{"compound": "aqueous transformation of the reactants H₂O and Sc(OH)₂(NHScCl₂(H₂O))(H₂O) into the products Sc(OH)₂(NH₂)(H₂O) and ScCl₂(OH)(H₂O)", "system": "non-ionized species at 1 mol·L⁻¹ in pure water, solvent not modeled explicitly", "method": "ωB97M-V/C-PCM//B3LYP-D4", "remark": "checked against only a few measurements", "reaction free energy at 25 °C [kJ mol⁻¹]": -49.7}